Computed values

1. pyrite-type RuO$_{2}$, Sr at the Ru position, 1 of 8 replaced: r²SCAN density of states within about 0.4 eV of the Fermi level 0.599 states/eV per atom
2. Ca$_{6}$Zn$_{5}$Sn [Immm, no. 71], neutral C in an interstitial position, cell size N$_{atoms}$ = 24: PBEsol density of states within about 0.4 eV of the Fermi level 0.514 states/eV per atom
3. Ba$_{5}$RhAu$_{2}$ [Pbam, no. 55]: r²SCAN density of states within about 0.4 eV of the Fermi level 0.684 states/eV per atom
4. RuB$_{2}$ [Pmmn, no. 59]: HISS density of states within about 0.4 eV of the Fermi level 0.117 states/eV per atom
5. ScNi2Au [P4/mmm], neutral Sc vacancy, 32-atom cell: vdW-DF density of states within about 0.4 eV of the Fermi level 0.622 states/eV per atom
6. NbW$_{6}$Mo [P4/mmm, no. 123]: EV93 density of states within about 0.4 eV of the Fermi level 0.415 states/eV per atom
7. MnCo$_{4}$Ga$_{3}$ [Pmmm, no. 47], neutral Ga antisite on the Mn site, cell size N$_{atoms}$ = 32: r²SCAN (remark: doubtful) density of states within about 0.4 eV of the Fermi level 0.453 states/eV per atom, spin polarisation near the Fermi level 28.46 %, net spin moment of the cell 16.04 μB, largest spin moment on one atom 3.457 μB
8. ScNi$_{2}$Cu$_{4}$ [I4/mmm, no. 139]: PBEsol density of states within about 0.4 eV of the Fermi level 0.679 states/eV per atom